First-principles data

the reaction RuCp2* → Ru(cyclo[CCHCHCHCH])(Cp)* + H* on Ru(0001) precovered with 3.8 NH per nm² (1.59 nm² cell) was studied in harmonic transition-state theory on rev-vdW-DF2 (remark: this method missed its lab check on clean surfaces' barriers; any barrier to entering the layer is left out; may be too fast, as any rise to the separated fragments isn't counted), where its log₁₀ of the reaction probability per gas-surface collision at 300 °C, without blocking by the layer equals -0.1.
Within harmonic transition-state theory on RPBE//rev-vdW-DF2, the reaction Mo(N(CH3)2)4* → Mo(N(CH3)2)3* + N(CH3)2* on Mo(110) precovered with 9.1 NH per nm² (1.75 nm² cell) (remark: the barrier may be too high, as the path starts above the reactants' lowest state; the layer rearranges into a higher form than its reference, and a lower one may exist; may be too fast, as any rise to the separated fragments isn't counted) is found to have a log₁₀ of the reaction probability per gas-surface collision at 300 °C, without blocking by the layer of -43.3.